Within PET-OMat-S (machine-learned potential), monoclinic FePtMn₃Ni₃ (Pm, #6) (remark: doubtful: the cell and its end members may not have kept one structure) is found to have a formation energy referenced to the P-6m2 phases of FePtNi₆ and FePtMn₆ of 30.54 meV per atom.
Within PET-OMat-S (machine-learned potential), orthorhombic FePtMn₂Ni₄ (Amm2, #38) (remark: doubtful: the cell and its end members may not have kept one structure) is found to have a formation energy referenced to the P-6m2 phases of FePtNi₆ and FePtMn₆ of -55.47 meV per atom.